When NiTiVS4 [Cm] is calculated with r²SCAN shifted to the HSE06 gap, the index of refraction at 589 nm along a principal axis tilted 19° from b is 3.56, the principal refractive index at 589 nm (axis inclined 21° to c) is 3.72 and the index of refraction at 589 nm approximately perpendicular to the bc-plane is 3.88. When LaV3O9 [C2221] is calculated with r²SCAN shifted to the HSE06 gap, the refractive index along the a axis at 589 nm is 2.09, the refractive index at 589 nm for light polarized along b is 2.07 and the refractive index for 589 nm light polarised parallel to the c-axis is 1.97.